Task: estimate the GGA-PBEsol result for a (110)-oriented surface of B2 PtAl (film thickness 4.3 Å).
Answer: average DOS within approximately ±0.2 eV of the Fermi level 0.541 states/eV per atom

Task: estimate the WC result for a (100)-oriented surface of monoclinic Ni2Cu5 in C2/m (film thickness 8.2 Å).
Answer: average DOS within approximately ±0.2 eV of the Fermi level 0.698 states/eV per atom

Q: What does RPBE give for the (010) surface of CoNiGeSi in P21/m (4.9 Å film)?
A: The average DOS within approximately ±0.2 eV of the Fermi level is 0.621 states/eV per atom.

Q: What does PBE+D3(BJ) give for the (100) surface of Li2Mg in Cmcm (12.2 Å film)?
A: The average DOS within approximately ±0.2 eV of the Fermi level is 0.574 states/eV per atom.

Q: What does GGA-PBE give for the (0001) surface of PtAu2Cu9 in P-3m1 (12.8 Å film) (remark: doubtful)?
A: The average DOS within approximately ±0.2 eV of the Fermi level is 0.272 states/eV per atom.

Q: What does GGA-PBE give for a (11-20)-oriented surface of trigonal PtCuAl3 in P3m1 (film thickness 4.2 Å)?
A: The average DOS within approximately ±0.2 eV of the Fermi level is 0.401 states/eV per atom.

Q: What does DFT-LDA give for a (11-20)-oriented surface of rhombohedral SbTiO3 in R3m (film thickness 5.6 Å)?
A: The average DOS within approximately ±0.2 eV of the Fermi level is 0.637 states/eV per atom and the largest on-site spin moment is 0.000 Bohr magnetons.

Task: estimate the RPBE result for a (010)-oriented surface of orthorhombic ordered NiSi0.5Ge0.5 in Pmc21 (film thickness 17.3 Å).
Answer: average DOS within approximately ±0.2 eV of the Fermi level 0.440 states/eV per atom